Computed values

- Y3AlN (Pm-3m): DFT-LDA bulk modulus 101 GPa
- monoclinic CuBi2ReO6 (C2/m): HSE calculated band gap 1.5 eV